Calculated properties

adsorbed cyclo-C(CH2CH3)CH2CH2CH2CH2CH on the (111) surface of molybdenum
functional: rev-vdW-DF2
shortest interfacial C–Mo bond, adsorbate C to surface Mo: 2.30 Å
shortest interfacial H–Mo bond, adsorbate H to surface Mo: 1.98 Å
max. C-C bond length (adsorbate): 1.53 Å
C–H bond length in the adsorbate: 1.17 Å